Compound  Symmetry  Case  Theory  Remark  Result
gaseous CuC5F6HN2 in the saturated vapor over solid Cu3(C5HF6N2)3 (C5HF6N2 has SMILES FC(F)(F)c1cc(C(F)(F)F)[n-]n1)  -  molecular crystal, space group P-1, 2 formula units per primitive cell  r2SCAN+rVV10//rev-vdW-DF2  the same calculation in rev-vdW-DF2 missed its lab check on differences between like compounds; melting and decomposition are ignored; a very soft mode may overstate the entropy and pressure  mole fraction at the temperature giving a vapor pressure of 1 Torr 4e-16
adjacent V_W + H_ads pair (substitutional vanadium plus adatom) in freestanding 1L-WSe2 (2H)  -  -  dielectric-dependent range-separated hybrid r2SCAN  the same atoms are lower as another defect; such values missed their lab check  (+/0) charge transition level above the VBM -0.01 eV; (+/0) charge transition level below the CBM 2.59 eV; vacuum-aligned ε(+1/0) -5.78 eV; (0/-) charge transition level above the VBM 1.77 eV; (0/-) charge transition level below the CBM 0.81 eV; vacuum-aligned ε(0/-1) -4.00 eV
a rearranged form of amorphous Al2O3 with F, after adsorbing 3.6 HF per nm²  -  1.11 nm² cell  r2SCAN+rVV10  a rebuilt layer, which a real surface needn't reach; from a provisional projection; one patch of a glass that a learned potential made  H-O ICOHP (avg.), added H attached to 1 O -8.94 eV; mean H-O bond order (ICOBI) for added H bonded to 1 O 0.72
pair of neutral Ti and Pb atoms in vacuum  -  b = 0 trajectory on the lowest electronic state found, as a function of relative translational energy  scalar-relativistic PBE0  not checked against measurements; lacks spin-orbit coupling, which matters here  internuclear separation at closest approach for E = 1 eV 2.106 Å; internuclear separation at closest approach for E = 3 eV 1.966 Å; internuclear separation at closest approach for E = 10 eV 1.726 Å; internuclear separation at closest approach for E = 30 eV 1.466 Å; internuclear separation at closest approach for E = 100 eV 1.161 Å
a-Si3N4 with an areal density of 4.3 per nm² for NH2 and 4.3 per nm² for NH  -  MoO2Cl2 adsorbed on a full inhibitor layer of acetylacetone (enol) (bound by Hacac + NH2* → C5H7O2* + NH3; 3.4 per nm²), cell footprint 1.16 nm²  HSE06-D3(BJ)//r2SCAN+rVV10  not checked against measurements; one patch of a glass that a learned potential made; the slab has a lower form  adsorption energy for molecular (undissociated) adsorption, negative if favourable -1.00 eV
wurtzite AlN  P63mc  vacancy of Al, net spin 3 μB at charge 0 and 2 μB at charge -1  r2SCAN meta-GGA  such barriers missed their lab check, and real ones can be far lower  activation barrier for capture of a hole at charge -1, Marcus model 0.53 eV
Si (Fd-3m) doped with 0.463 at.% substitutional Sb (2.3×10²⁰ cm⁻³)  -  periodic neutral impurities, r2SCAN lattice of the undoped host, spin-orbit coupling neglected  LAK on r2SCAN geometries  not checked against measurements  EF relative to the CB edge (undoped host, equal number of excess electrons, jellium countercharge) 0.115 eV
Ti2Sn3  Cmce  r2SCAN structure, axes a < c < b  HSE06 + Boltzmann transport with a constant relaxation time  the same calculation in r2SCAN missed its lab check on Hall coefficients for a constant mean free path; the mean Hall coefficient's sign depends on the scattering that is assumed; so anisotropic that a polycrystal's value can lie far from the mean  ordinary low-field Hall coefficient RH for B ∥ a at 295 K (negative for electrons) -2.37 ×10⁻¹⁰ m³/C; ordinary RH at 295 K (H ∥ b, low-field limit, negative if electron-like) -2.79 ×10⁻¹⁰ m³/C; low-field ordinary RH (295 K, H ∥ c) -12.7 ×10⁻¹⁰ m³/C; orientationally averaged weak-field ordinary Hall coefficient at 295 K -5.94 ×10⁻¹⁰ m³/C
a-InZnO (In:Zn = 1:2)  -  O atom (bonded to 1 In and 3 Zn; 3.81 Å from the defect) at interstitial H (charge +1; as a hydroxyl; nearest metals Zn at 2.5 Å, Zn at 2.6 Å, In at 2.6 Å, In at 2.6 Å and Zn at 2.8 Å)  HSE06 on r2SCAN geometries  such values missed their lab check; a learned potential made the glass  ¹⁷O quadrupolar coupling constant C_Q -1.92 MHz
gas-phase ligand exchange Ir(acac)(CO)2 + Si2H6 → IrH(CO)2 + CH3C(O)CHC(CH3)OSiH2SiH3  -  acac: acetylacetonate  transition-state theory with Eckart tunneling on PBE0-D3(BJ)//ωB97X-D3(BJ)  not checked against measurements  log₁₀ of the second-order rate constant (cm³ molecule⁻¹ s⁻¹) in the infinite-pressure limit at 100 °C -29.0; log₁₀ of the second-order rate constant (cm³ molecule⁻¹ s⁻¹) in the infinite-pressure limit at 200 °C -25.3; log₁₀ of the second-order rate constant (cm³ molecule⁻¹ s⁻¹) in the infinite-pressure limit at 300 °C -23.4; log₁₀ of the second-order rate constant (cm³ molecule⁻¹ s⁻¹) in the infinite-pressure limit at 400 °C -22.1
gaseous SiF3Cl  -  name: chlorotrifluorosilane  binary-encounter-Bethe (BEB) theory on Hartree-Fock orbitals with an ωB97M-V threshold  -  maximum total electron ionization cross section σ_max 7.43 Å²
antipolar orthorhombic (Pbca) HfO2 with Pb on 3.12% of the cation sites and compensating vacancies on 1.56% of the O sites  -  stress-free, one quasi-random Hf31PbO63 cell  HSE06 on r2SCAN+rVV10 geometries  not checked against measurements  energy relative to the polar orthorhombic Pca2_1 phase -9.6 meV per formula unit
Hf vacancy on Si-terminated C49 HfSi2(021)  -  bulk-truncated surface  PBEsol + transition-state theory with r2SCAN vibrations  the same calculation in r2SCAN missed its lab check on pure metals' adatoms; its lowest form is Si vacancy plus Hf vacancy plus Si adatom; a lower path may exist; a lower form of the defect may exist; another, rearranged cut of this plane is lower; this ideal face wouldn't be stable in equilibrium  log10 of the in-plane defect diffusivity perpendicular to [100] in cm²/s at 300 °C -31.1; log10 of the surface mass-transport diffusivity δD (cm³/s) at 100 °C across [100], stoichiometric crystal -69.9; log10 of the surface mass-transport diffusivity δD (cm³/s) at 300 °C across [100], stoichiometric crystal -48.1; log10 of the surface mass-transport diffusivity δD (cm³/s) at 400 °C across [100], stoichiometric crystal -42.1
a-SiO2 surface, OH coverage 4.1 nm⁻²  -  reaction O-H* + O-BCl2* → (O)2BCl* + HCl (later ligand exchange; following O-H* + BCl3 → O-BCl2* + HCl; the grafted B is bonded to one O and one OH of the surface), cell cross-section 1.45 nm² parallel to the surface  transition-state theory on r2SCAN+rVV10  this method missed its lab check on barriers; one patch of a glass that a learned potential made  log10 of k in 1/s for the activated step at a temperature of 100 °C 6.0; log10 of k in 1/s for the activated step at a temperature of 200 °C 7.5; log10 of k in 1/s for the activated step at a temperature of 300 °C 8.5; log10 of k in 1/s for the activated step at a temperature of 400 °C 9.1
OH- and H-passivated Si(100)-(2×1) with one of each on every dimer and the OH groups lined up on a single side of the row  -  reaction OH* + aniline → NHPh* + H2O, at a gas pressure of 10 Pa, in a 1.18 nm² simulation cell  transition-state theory on r2SCAN+rVV10  this method missed its lab check on sticking probabilities; with estimated vibrations  activation energy for reaction out of the adsorbed state from the Arrhenius equation at 250 °C 1.51 eV; log10 of the pre-exponential factor for the reaction from the adsorbed state in s⁻¹ at 250 °C 12.0; log10 of the surface reaction rate constant relative to the adsorbed state, k in s⁻¹, T = 250 °C -2.5; log10 of the back-reaction rate constant in s⁻¹ at 250 °C 2.0; log10 of the reaction probability per surface collision at 250 °C -13.9
clean Co(0001)  -  ordered monolayer of the amine C4H11N (R-NH2 → RNH2*, R = butyl)  rev-vdW-DF2  not checked against measurements; a small difference, which magnifies errors  grafting energy per additional molecule between grafting densities of 3.81 and 4.76 nm⁻² (negative = favourable) -0.9 eV; grafting energy per additional molecule between grafting densities of 4.76 and 5.44 nm⁻² (negative = favourable) -0.4 eV
an antiparallel bilayer of HfS2 midway between AbC AcB and AbC BaC stacking  -  under a vertical pressure of 4 GPa, sites lettered from the bottom, anions in capitals  rev-vdW-DF2  not checked against measurements; sensitive to the choice of valence shells  enthalpy difference ΔH with respect to the AbC AcB stacking order 33.19 meV per unit cell; vertical separation between the closest atomic planes of neighboring layers 2.738 Å
gas-phase abstraction reaction of H atoms with MoO2Br2 to give MoO2Br and HBr  -  -  ωB97X-D3(BJ)  -  S(TS) − S(separated reactants) at 298 K and 1 bar on the doublet spin surface -92.8 J/(mol K); vibrational zero-point component of Δ‡H on the doublet PES referenced to the separated reactants 11.7 kJ mol⁻¹
Cu-atom interstitial in amorphous SiCN:H film material with hydrogen concentration of 21 at.%  -  0 charge state, average over supercells  r2SCAN meta-GGA  the glass is a bond-switching model; charge or spin leaves the guest in some cells; the guest binds to a flaw of the glass in some cells  q_Bader(Cu) at the starting point of migration 0.24 e; net spin moment at the start of migration 1 Bohr magnetons; distance between Cu and the closest neighboring atom in the initial configuration for migration 1.60 Å; elastic strain energy of the glass network at the start of migration 0.32 eV
CoCl2(10-14) surface  -  reaction Co* + 2 Cl* + 2 Hhfac(g) → Co vacancy + Co(hfac)2(g) + 2 HCl(g) at a top Co atom (originally bonded to 5 Cl), simulation cell with a 1.49 nm² cross-section parallel to the surface  r2SCAN+rVV10  this method missed its lab check on which materials etch; another spin state is close in energy  ΔE_overall per atom removed 2.00 eV
ligand-exchange pathway from Al(C2H5)3 + Si2H6 to AlH(C2H5)2 + CH3CH2SiH2SiH3 in the gas phase  -  -  ωB97M-V//ωB97X-D3(BJ)  not checked against measurements  enthalpy of activation at 298 K (singlet pathway, from separated reactants) 79.2 kJ mol⁻¹
titanium trialuminide  I4/mmm  decohesion between adjacent (110) planes, D022 structure, cut between atomic planes 1.35 Å apart, with Al outermost on one side and Ti and Al on the other  RPBE on rescaled r2SCAN geometries  not checked against measurements; may be of another magnetic state  ideal work of separation W_sep to create two unrelaxed surfaces 3.47 J/m²; rigid-block cohesive strength estimated at the separation of maximum traction in r2SCAN 22.2 GPa
the reaction Si2* → 2 Si* on Si-terminated tetragonal WSi2(112)  -  -  RPBE//rev-vdW-DF2  not checked against measurements; the surface itself rearranges  reaction energy with each species adsorbed separately 0.16 eV
gallium phosphide  -  Cl_P, +2 charge state, 1 × 10²⁰ defects per cm³, excluding phonon scattering by free carriers  HSE06 (partly with r2SCAN force constants) + T-matrix and Boltzmann transport  the same calculation in r2SCAN missed its lab check on dopants that give free carriers; the defect's scattering is probably a little low  relative lowering of the 300 K lattice thermal conductivity 68 %; increase in inverse thermal conductivity at 300 K 18 m K/kW